formula	space group	functional	result
VCrRu	Amm2	r2SCAN	mean Bader basin volume (V) 10.0 Å³; mean Bader basin volume (Cr) 11.7 Å³; mean Bader basin volume (Ru) 17.9 Å³
LiCrBO3	P-1	r2SCAN+U	mean Bader basin volume (Li) 3.0 Å³; mean Bader basin volume (Cr) 11.1 Å³; mean Bader basin volume (B) 1.4 Å³; mean Bader basin volume (O) 14.4 Å³
Na$_4$CuMo$_3$O$_{12}$	P$\bar{1}$	r2SCAN+U	mean Bader basin volume (Na) 8.9 Å³; mean Bader basin volume (Cu) 9.4 Å³; mean Bader basin volume (Mo) 10.8 Å³; mean Bader basin volume (O) 17.1 Å³
BaPdAl$_4$	Pmma	r2SCAN	mean Bader basin volume (Ba) 28.7 Å³; mean Bader basin volume (Pd) 34.8 Å³; mean Bader basin volume (Al) 17.1 Å³
Y$_7$Ir$_2$Bi$_2$	Imm2	r2SCAN	mean Bader basin volume (Y) 19.1 Å³; mean Bader basin volume (Ir) 41.8 Å³; mean Bader basin volume (Bi) 43.6 Å³
BaLaZn$_2$Ge$_2$	P$\bar{3}$m1	r2SCAN	mean Bader basin volume (Ba) 29.1 Å³; mean Bader basin volume (La) 23.5 Å³; mean Bader basin volume (Zn) 20.3 Å³; mean Bader basin volume (Ge) 29.3 Å³
MgV4S8	P-1	r2SCAN	mean Bader basin volume (Mg) 5.8 Å³; mean Bader basin volume (V) 9.0 Å³; mean Bader basin volume (S) 24.6 Å³
Tl$_2$CuCl$_2$F$_2$	Cmce	r2SCAN+U+rVV10	mean Bader basin volume (Tl) 27.3 Å³; mean Bader basin volume (Cu) 10.2 Å³; mean Bader basin volume (Cl) 28.5 Å³; mean Bader basin volume (F) 13.0 Å³
Ti$_5$Ta$_2$Mo$_5$	C2/m	r2SCAN	mean Bader basin volume (Ti) 11.2 Å³; mean Bader basin volume (Ta) 20.9 Å³; mean Bader basin volume (Mo) 19.7 Å³
marcasite-type FeP2	Pnnm	r2SCAN	mean Bader basin volume (Fe) 9.5 Å³; mean Bader basin volume (P) 14.1 Å³
Li2CaZrCl8	P-1	r2SCAN+rVV10	mean Bader basin volume (Li) 3.7 Å³; mean Bader basin volume (Ca) 13.4 Å³; mean Bader basin volume (Zr) 11.6 Å³; mean Bader basin volume (Cl) 33.3 Å³
Pt$_5$ZnAl$_2$	Cmmm	r2SCAN	mean Bader basin volume (Pt) 19.1 Å³; mean Bader basin volume (Zn) 9.9 Å³; mean Bader basin volume (Al) 5.2 Å³
Cs2Mo7O22	C2/c	r2SCAN	mean Bader basin volume (Cs) 38.0 Å³; mean Bader basin volume (Mo) 9.4 Å³; mean Bader basin volume (O) 15.5 Å³
LiSb$_2$F$_7$	Pnma	r2SCAN+rVV10	mean Bader basin volume (Li) 3.0 Å³; mean Bader basin volume (Sb) 18.2 Å³; mean Bader basin volume (F) 14.5 Å³
Na$_3$Bi$_2$SbTe$_6$	C2/m	r2SCAN+rVV10	mean Bader basin volume (Na) 10.3 Å³; mean Bader basin volume (Bi) 26.2 Å³; mean Bader basin volume (Sb) 25.0 Å³; mean Bader basin volume (Te) 45.7 Å³
ScMgCu	P$\bar{6}$2m	r2SCAN	mean Bader basin volume (Sc) 13.5 Å³; mean Bader basin volume (Mg) 7.5 Å³; mean Bader basin volume (Cu) 34.8 Å³
CdMnPuO$_6$	P$\bar{3}$1c	r2SCAN+U	mean Bader basin volume (Cd) 14.4 Å³; mean Bader basin volume (Mn) 6.7 Å³; mean Bader basin volume (Pu) 14.0 Å³; mean Bader basin volume (O) 13.0 Å³
Cu3(SeO3)2Br2	C2/m	r2SCAN+U+rVV10	mean Bader basin volume (Cu) 10.8 Å³; mean Bader basin volume (Se) 16.3 Å³; mean Bader basin volume (Br) 34.5 Å³; mean Bader basin volume (O) 12.6 Å³
Sc$_5$Ga$_6$Al	Immm	r2SCAN	mean Bader basin volume (Sc) 12.1 Å³; mean Bader basin volume (Ga) 23.4 Å³; mean Bader basin volume (Al) 17.4 Å³
Y$_3$Bi$_2$Se	P$\bar{3}$m1	r2SCAN+rVV10	mean Bader basin volume (Y) 17.1 Å³; mean Bader basin volume (Bi) 43.0 Å³; mean Bader basin volume (Se) 34.1 Å³
CrCoPt$_2$	I4/mmm	r2SCAN	mean Bader basin volume (Cr) 9.5 Å³; mean Bader basin volume (Co) 10.6 Å³; mean Bader basin volume (Pt) 17.6 Å³
C$_3$H$_{12}$N$_{12}$O$_2$	P$\bar{1}$	r2SCAN+rVV10	mean Bader basin volume (C) 6.5 Å³; mean Bader basin volume (H) 3.8 Å³; mean Bader basin volume (O) 15.4 Å³; mean Bader basin volume (N) 12.5 Å³
FrSO$_3$F	P2$_1$/c	r2SCAN	mean Bader basin volume (Fr) 40.3 Å³; mean Bader basin volume (S) 3.9 Å³; mean Bader basin volume (O) 18.8 Å³; mean Bader basin volume (F) 16.5 Å³
AgBSe$_2$	P$\bar{1}$	r2SCAN+rVV10	mean Bader basin volume (Ag) 25.6 Å³; mean Bader basin volume (B) 7.7 Å³; mean Bader basin volume (Se) 32.9 Å³
Be$_2$(AsO$_4$)(OH)·2H$_2$O	P2$_1$/c	r2SCAN+rVV10	mean Bader basin volume (Be) 1.4 Å³; mean Bader basin volume (H) 1.7 Å³; mean Bader basin volume (As) 7.6 Å³; mean Bader basin volume (O) 17.0 Å³
Y3Cr8Al28	C2/m	r2SCAN	mean Bader basin volume (Y) 16.1 Å³; mean Bader basin volume (Cr) 17.1 Å³; mean Bader basin volume (Al) 16.1 Å³
LiMgRhF$_6$	P4$_2$nm	r2SCAN	mean Bader basin volume (Li) 2.9 Å³; mean Bader basin volume (Mg) 4.5 Å³; mean Bader basin volume (Rh) 11.9 Å³; mean Bader basin volume (F) 13.2 Å³
SrSnTe$_3$	Pnma	r2SCAN+rVV10	mean Bader basin volume (Sr) 20.4 Å³; mean Bader basin volume (Sn) 22.3 Å³; mean Bader basin volume (Te) 39.5 Å³
ZnP2N4	R-3	r2SCAN	mean Bader basin volume (Zn) 9.9 Å³; mean Bader basin volume (P) 3.3 Å³; mean Bader basin volume (N) 14.3 Å³
YMnSi$_2$	Cmcm	r2SCAN	mean Bader basin volume (Y) 14.9 Å³; mean Bader basin volume (Mn) 13.4 Å³; mean Bader basin volume (Si) 19.4 Å³
C$_{11}$H$_{12}$ClFN$_2$O$_2$	P$\bar{1}$	r2SCAN+rVV10	mean Bader basin volume (C) 8.5 Å³; mean Bader basin volume (H) 5.6 Å³; mean Bader basin volume (O) 18.1 Å³; mean Bader basin volume (N) 14.9 Å³; mean Bader basin volume (Cl) 29.0 Å³; mean Bader basin volume (F) 14.4 Å³
Zr$_3$Bi	P2$_1$/m	r2SCAN	mean Bader basin volume (Zr) 21.2 Å³; mean Bader basin volume (Bi) 32.9 Å³